DFT results

| formula | space group | system | functional | remark | result |
|---|---|---|---|---|---|
| MgSc2GeO6 | P21/c | - | PBEsol | - | volume 10.0 Å³/atom |
| magnesium niobium chromium oxide (Mg₂Nb₂CrO₈) | C2/c | - | PBE+U | - | net magnetic moment 0.00 μB/atom |
| tin zinc oxide (SnZnO₂) | P4mm | - | r2SCAN+rVV10 | - | mean electron effective mass 0.50 m_e |
| germanium carbide (GeC) | P3m1 | -4.5% biaxial (0001) strain at constant perpendicular cell length | HSE06@PBE | - | theoretical band gap 2.48 eV |
| potassium silver niobium sulfide (KAg₂NbS₄) | I-42m | - | PET-OMAD-S (machine-learned potential) | doubtful: it relaxed to a cell whose proportions differ from the given one's by over 8%; without LO-TO splitting | highest zone-center phonon frequency 411 cm-1 |
| nickel indium antimonide (Ni₃In₃Sb₂) | Pmm2 | - | TPSS | doubtful: it includes the strain energy of another functional's geometry | formation energy 0.10 eV/atom |
| SnGeBi₄Te₈ | - | isolated sheet, uniaxial strain of +3% in the sheet plane, transverse to the shortest primitive vector | rev-vdW-DF2 | - | electron affinity 4.58 eV |
| In₄BSb₅ | R3m | - | PET-OMat-S (machine-learned potential) | - | lowest optical phonon at the zone centre (negative if imaginary) 24.45 cm⁻¹ |